Computed values

At the SevenNet-l3i5 (machine-learned potential) level, Sr2HfPbO6 [Fm-3m] shows an atomic volume of 14.9 Å3/atom.

According to PET-MAD-S 1.6+D3(BJ) (machine-learned potential), ZnTlGaO4 [R3m] (+2.25% biaxial strain in the (10-10) plane) has an atomic volume of 12.3 Å3/atom.